Computed values

compound; space group; theory; result
tetragonal ThCu₄Al₈; I4/mmm, no. 139; r²SCAN; "spin polarisation of the current, negative for the minority spin 0.00 %; lowest plasma frequency of any direction 4.22 eV; highest plasma frequency of any direction 4.40 eV; resistivity times mean free path 15.9 10⁻¹⁶ Ω m²; resistivity times mean free path, along the best axis 14.3 10⁻¹⁶ Ω m²; resistivity times mean free path, along the worst axis 16.9 10⁻¹⁶ Ω m²"
cubic MgIrSb; F4̄3m, no. 216; r²SCAN; "spin polarisation of the current, negative for the minority spin 0.00 %; lowest plasma frequency of any direction 6.56 eV; highest plasma frequency of any direction 6.56 eV; resistivity times mean free path 9.1 10⁻¹⁶ Ω m²; resistivity times mean free path, along the best axis 9.1 10⁻¹⁶ Ω m²; resistivity times mean free path, along the worst axis 9.1 10⁻¹⁶ Ω m²"
Sc3MgN; Pm-3m; r²SCAN; "spin polarisation of the current, negative for the minority spin 0.00 %; lowest plasma frequency of any direction 1.24 eV; highest plasma frequency of any direction 1.24 eV; resistivity times mean free path 43.6 10⁻¹⁶ Ω m²; resistivity times mean free path, along the best axis 43.6 10⁻¹⁶ Ω m²; resistivity times mean free path, along the worst axis 43.6 10⁻¹⁶ Ω m²"
cubic W₃Sn; Pm3̄n, no. 223; r²SCAN; "spin polarisation of the current, negative for the minority spin 0.00 %; lowest plasma frequency of any direction 5.45 eV; highest plasma frequency of any direction 5.45 eV; resistivity times mean free path 10.3 10⁻¹⁶ Ω m²; resistivity times mean free path, along the best axis 10.3 10⁻¹⁶ Ω m²; resistivity times mean free path, along the worst axis 10.3 10⁻¹⁶ Ω m²"
delta-TaN; Fm3̄m, no. 225; r²SCAN; "spin polarisation of the current, negative for the minority spin 0.00 %; lowest plasma frequency of any direction 10.51 eV; highest plasma frequency of any direction 10.51 eV; resistivity times mean free path 5.1 10⁻¹⁶ Ω m²; resistivity times mean free path, along the best axis 5.1 10⁻¹⁶ Ω m²; resistivity times mean free path, along the worst axis 5.1 10⁻¹⁶ Ω m²"
Ni2In3; P-3m1; r²SCAN; "spin polarisation of the current, negative for the minority spin 0.00 %; lowest plasma frequency of any direction 4.28 eV; highest plasma frequency of any direction 5.54 eV; resistivity times mean free path 14.7 10⁻¹⁶ Ω m²; resistivity times mean free path, along the best axis 12.9 10⁻¹⁶ Ω m²; resistivity times mean free path, along the worst axis 20.2 10⁻¹⁶ Ω m²"
orthorhombic MgPd₂; Cmcm, no. 63; r2SCAN+rVV10; "spin polarisation of the current, negative for the minority spin 0.00 %; root-mean-square Fermi velocity 6.76 10⁵ m/s; lowest plasma frequency of any direction 4.63 eV; resistivity times mean free path 14.0 10⁻¹⁶ Ω m²; resistivity times mean free path, along the best axis 12.4 10⁻¹⁶ Ω m²; resistivity times mean free path, along the worst axis 15.5 10⁻¹⁶ Ω m²"
orthorhombic CaBi₃O₇; Pnma, no. 62; r²SCAN; "spin polarisation of the current, negative for the minority spin 0.00 %; lowest plasma frequency of any direction 0.26 eV; highest plasma frequency of any direction 2.22 eV; resistivity times mean free path 52.1 10⁻¹⁶ Ω m²; resistivity times mean free path, along the best axis 24.4 10⁻¹⁶ Ω m²; root-mean-square Fermi velocity 2.32 10⁵ m/s"
trigonal ZrAl₄C₄; P3̄m1, no. 164; r²SCAN; "spin polarisation of the current, negative for the minority spin 0.00 %; lowest plasma frequency of any direction 0.38 eV; highest plasma frequency of any direction 2.22 eV; resistivity times mean free path 60.1 10⁻¹⁶ Ω m²; resistivity times mean free path, along the best axis 41.7 10⁻¹⁶ Ω m²; resistivity times mean free path, along the worst axis 517.2 10⁻¹⁶ Ω m²"
orthorhombic Cu₄Au₃Al; Immm, no. 71; r²SCAN; "spin polarisation of the current, negative for the minority spin 0.00 %; lowest plasma frequency of any direction 5.53 eV; highest plasma frequency of any direction 7.06 eV; resistivity times mean free path 12.1 10⁻¹⁶ Ω m²; resistivity times mean free path, along the best axis 10.3 10⁻¹⁶ Ω m²; resistivity times mean free path, along the worst axis 16.0 10⁻¹⁶ Ω m²"
orthorhombic V₃B₄; Immm, no. 71; r²SCAN; "spin polarisation of the current, negative for the minority spin 0.00 %; lowest plasma frequency of any direction 4.60 eV; highest plasma frequency of any direction 5.21 eV; resistivity times mean free path 9.7 10⁻¹⁶ Ω m²; resistivity times mean free path, along the best axis 8.1 10⁻¹⁶ Ω m²; resistivity times mean free path, along the worst axis 10.9 10⁻¹⁶ Ω m²"
Na2N2F; R-3m; r2SCAN+rVV10; "spin polarisation of the current, negative for the minority spin -5 %; root-mean-square Fermi velocity 2.80 10⁵ m/s; lowest plasma frequency of any direction 0.53 eV; resistivity times mean free path 27.2 10⁻¹⁶ Ω m²; resistivity times mean free path, along the best axis 18.5 10⁻¹⁶ Ω m²; resistivity times mean free path, along the worst axis 404.2 10⁻¹⁶ Ω m²"
Ti3V; Cmcm; r²SCAN; "spin polarisation of the current, negative for the minority spin 0.00 %; lowest plasma frequency of any direction 2.72 eV; highest plasma frequency of any direction 3.65 eV; resistivity times mean free path 14.6 10⁻¹⁶ Ω m²; resistivity times mean free path, along the best axis 10.4 10⁻¹⁶ Ω m²; resistivity times mean free path, along the worst axis 19.5 10⁻¹⁶ Ω m²"
Fe3Al2Si4; Cmcm; r²SCAN; "spin polarisation of the current, negative for the minority spin 0.00 %; lowest plasma frequency of any direction 1.04 eV; highest plasma frequency of any direction 5.35 eV; resistivity times mean free path 26.5 10⁻¹⁶ Ω m²; resistivity times mean free path, along the best axis 9.7 10⁻¹⁶ Ω m²; resistivity times mean free path, along the worst axis 211.2 10⁻¹⁶ Ω m²"
cubic LiCa₃Te₄; Pm3̄m, no. 221; r2SCAN+rVV10; "spin polarisation of the current, negative for the minority spin -58 %; root-mean-square Fermi velocity 2.88 10⁵ m/s; lowest plasma frequency of any direction 1.93 eV; resistivity times mean free path 40.3 10⁻¹⁶ Ω m²; resistivity times mean free path, along the best axis 40.3 10⁻¹⁶ Ω m²; resistivity times mean free path, along the worst axis 40.3 10⁻¹⁶ Ω m²"
monoclinic Li₆Hg₃Tl; P2₁/m, no. 11; r²SCAN; "spin polarisation of the current, negative for the minority spin 0.00 %; lowest plasma frequency of any direction 4.31 eV; highest plasma frequency of any direction 5.46 eV; resistivity times mean free path 16.4 10⁻¹⁶ Ω m²; resistivity times mean free path, along the best axis 13.5 10⁻¹⁶ Ω m²; resistivity times mean free path, along the worst axis 20.2 10⁻¹⁶ Ω m²"
monoclinic Sc₂GaSi; P2₁/m, no. 11; r²SCAN; "spin polarisation of the current, negative for the minority spin 0.00 %; lowest plasma frequency of any direction 2.10 eV; highest plasma frequency of any direction 5.06 eV; resistivity times mean free path 15.5 10⁻¹⁶ Ω m²; resistivity times mean free path, along the best axis 7.8 10⁻¹⁶ Ω m²; resistivity times mean free path, along the worst axis 44.2 10⁻¹⁶ Ω m²"
MnPt; P4/mmm; r²SCAN; "spin polarisation of the current, negative for the minority spin 0.00 %; lowest plasma frequency of any direction 2.60 eV; highest plasma frequency of any direction 2.64 eV; resistivity times mean free path 51.3 10⁻¹⁶ Ω m²; resistivity times mean free path, along the best axis 51.2 10⁻¹⁶ Ω m²; resistivity times mean free path, along the worst axis 51.5 10⁻¹⁶ Ω m²"
hexagonal CaHgSn; P6₃mc, no. 186; r2SCAN+rVV10; "spin polarisation of the current, negative for the minority spin 0.00 %; root-mean-square Fermi velocity 4.74 10⁵ m/s; lowest plasma frequency of any direction 1.12 eV; resistivity times mean free path 101.0 10⁻¹⁶ Ω m²; resistivity times mean free path, along the best axis 82.3 10⁻¹⁶ Ω m²; resistivity times mean free path, along the worst axis 185.4 10⁻¹⁶ Ω m²"
monoclinic Y₂CoSi₂; C2/m, no. 12; r²SCAN; "spin polarisation of the current, negative for the minority spin 18 %; lowest plasma frequency of any direction 1.64 eV; highest plasma frequency of any direction 2.51 eV; resistivity times mean free path 29.6 10⁻¹⁶ Ω m²; resistivity times mean free path, along the best axis 23.6 10⁻¹⁶ Ω m²; resistivity times mean free path, along the worst axis 51.7 10⁻¹⁶ Ω m²"
monoclinic SrCu₂Sn₂; C2/m, no. 12; r2SCAN+rVV10; "spin polarisation of the current, negative for the minority spin 0.00 %; root-mean-square Fermi velocity 7.44 10⁵ m/s; lowest plasma frequency of any direction 4.10 eV; resistivity times mean free path 15.7 10⁻¹⁶ Ω m²; resistivity times mean free path, along the best axis 13.7 10⁻¹⁶ Ω m²; resistivity times mean free path, along the worst axis 20.3 10⁻¹⁶ Ω m²"
AgZn3; P-6m2; r²SCAN; "spin polarisation of the current, negative for the minority spin 0.00 %; lowest plasma frequency of any direction 8.16 eV; highest plasma frequency of any direction 8.32 eV; resistivity times mean free path 10.0 10⁻¹⁶ Ω m²; resistivity times mean free path, along the best axis 9.6 10⁻¹⁶ Ω m²; resistivity times mean free path, along the worst axis 11.0 10⁻¹⁶ Ω m²"
A15 Nb₃Te; -; r²SCAN; "spin polarisation of the current, negative for the minority spin 0.00 %; lowest plasma frequency of any direction 4.61 eV; highest plasma frequency of any direction 4.61 eV; resistivity times mean free path 12.8 10⁻¹⁶ Ω m²; resistivity times mean free path, along the best axis 12.8 10⁻¹⁶ Ω m²; resistivity times mean free path, along the worst axis 12.8 10⁻¹⁶ Ω m²"
Zr3TiN4; R-3m; r²SCAN; "spin polarisation of the current, negative for the minority spin 0.00 %; lowest plasma frequency of any direction 6.71 eV; highest plasma frequency of any direction 6.94 eV; resistivity times mean free path 8.7 10⁻¹⁶ Ω m²; resistivity times mean free path, along the best axis 8.6 10⁻¹⁶ Ω m²; resistivity times mean free path, along the worst axis 8.7 10⁻¹⁶ Ω m²"